## (010)-oriented AlGa₂B₂P₅ surface (Cm), thickness t = 3.5 Å
PBEsol results
calculated band gap E_g: 1.6 eV

## HfPdGa2 (Pnma), (100) surface, 16.3 Å film
rev-vdW-DF2 results
calculated band gap E_g: 0.0 eV